Calculated properties

- Ir(111) (clean), band of the antisymmetric C-H stretch of CH2 bonded to C and Ir (one mode per cell) at the reacting site before the step ZnEt* → Zn* + Et* (earlier: ZnEt2 dissociates at its bond to Et), 1.0 nm² cell: r2SCAN+rVV10 (remark: noisy force constants) Cartesian interatomic force constant along the bond 29.4 eV/Å²